Simulation summary

V(OH)F (P212121)
functional: r²SCAN+U
average spin moment per V atom including induced moments: 3 μB

iron oxyfluoride (FeOF) (I4_1/a)
functional: r²SCAN
average spin moment per Fe atom including induced moments: 4.68 μB